1. Br6 Hg1 Pb3 [#11]: HSE06 calculated min. direct gap 3.06 eV
2. B3 O6 Sb1 [#5]: PBE calculated min. direct gap 4.56 eV
3. marcasite LiO₂ [#58]: HSE06 calculated min. direct gap 2.36 eV
4. Cs3Au3Bi2 [R-3m]: PBE calculated min. direct gap 1.28 eV
5. Bi1 Lu1 Se3 [#12]: HSE06 calculated min. direct gap 1.97 eV
6. Mg1 Na2 P2 Zn1 [#115]: HSEsol calculated min. direct gap 1.92 eV, theoretical density 2.81 g/cm³, formation energy ΔE_cp relative to the most competing phases -6 meV per atom
7. Cs2 Nb1 Se4 Tl1 [#121]: HSE06 calculated min. direct gap 2.88 eV, calculated E_gap with SO coupling 2.60 eV
8. Mn3Pd2F10 [Pbcn]: r2SCAN+U calculated min. direct gap 1.43 eV
9. Ca1 Ga1 H1 Si1 [#156]: HSE06 calculated min. direct gap 1.83 eV
10. In2 Mg1 Sb4 Sn1 [#82]: r2SCAN calculated min. direct gap 0.22 eV
11. F3 Li1 Mn1 [#4]: r2SCAN calculated min. direct gap 3.11 eV
12. MgMn(CO3)2 [R32]: r2SCAN+U calculated min. direct gap 4.61 eV